Computed values

the gas-phase dissociative electron attachment e⁻ + SeCl4 → SeCl3⁻ + Cl by PBE0-D3(BJ)//ωB97X-D3(BJ) (remark: not checked against measurements) → Eth (thermochemical, 0 K) -1.94 eV
interstitial O near the interface of amorphous Al2O3 on amorphous InGa3Zn2O8, 1.6 Å into the amorphous InGa3Zn2O8 from interface 2, bonded to 1 O at charge +2, bonded to 2 Ga + 1 Zn at charge -2 by HISS (remark: one site in one model; a metastable level in HSE06; includes a wider rearrangement of the stack; the same calculation in HSE06 missed its lab check) → (-1/-2) charge transition level above the a-InGa₃Zn₂O₈ VBM 1.69 eV